formula	symmetry	method	result
UBe<sub>2</sub>Ba<sub>2</sub>O<sub>6</sub>	R-3m	r2SCAN+U	calculated band gap 1.8 eV
TiOF	P41212	r2SCAN+U	net spin moment 0.3 μB per atom
RuNb<sub>15</sub>	Pm-3m	r2SCAN	first-neighbor distance r(Nb–Ru) 2.80 Å; first-neighbor distance r(Nb–Nb) 2.83 Å
MgNi(TeO3)2	C2/c	r2SCAN+U	conduction-band effective mass 2.60 mₑ
AgTaZr<sub>2</sub>	Pmmm	r2SCAN	partial DOS of Zr 4d states at E<sub>F</sub> per eV and Zr atom 0.80; partial DOS of Ta 5d states at E<sub>F</sub> per eV and Ta atom 0.82; partial DOS of Ag 4d states at E<sub>F</sub> per eV and Ag atom 0.066
Ga<sub>4</sub>CoY<sub>2</sub>Ge<sub>2</sub>	I4/mmm	r2SCAN	imaginary part of the interband dielectric function at 0.5 eV 19; imaginary part of the interband dielectric function at 0.75 eV 22; imaginary part of the interband dielectric function at 1 eV 20; imaginary part of the interband dielectric function at 1.25 eV 22; imaginary part of the interband dielectric function at 1.5 eV 27; imaginary part of the interband dielectric function at 2 eV 20
Sn<sub>3</sub>Ga<sub>4</sub>Au<sub>4</sub>	Immm	r2SCAN	width of the hyperbolic region 0.00 eV; interband ε<sub>2</sub> averaged over 800–2500 nm 73
NiCeTlSe<sub>3</sub>	P2<sub>1</sub>/m	HSE06	calculated band gap 0.0 eV